Simulation summary

Compound & Space group & System & Functional & Result \\
\hline
lithium tungsten oxide (Li8WO6) & R-3 & ε_biax = +3% in the (0001) plane, all other strains zero & PBEsol & energy relative to the unstrained cell 10.62 meV/atom; mean in-plane stress, positive in tension 6.763 GPa \\
TiHfSrBaO6 & P4/nmm & ε_biax = -2.25% in the (001) plane & r2SCAN & energy relative to the unstrained cell 17.38 meV/atom; mean in-plane stress, positive in tension -9.716 GPa \\
zinc hafnium fluoride (ZnHfF6) & Fm-3m & ε_biax = -3.6% in the (110) plane, all other strains zero & PET-OMat-S (machine-learned potential) & energy relative to the unstrained cell 28.23 meV/atom; mean in-plane stress, positive in tension -8.246 GPa \\
InS (indium monosulfide) & - & two-dimensional structure, under an in-plane biaxial strain of -1% & CHGNet 0.3.0 (machine-learned potential) & energy relative to the unstrained cell 0.581 meV/atom; mean in-plane stress, positive in tension -0.173 N/m \\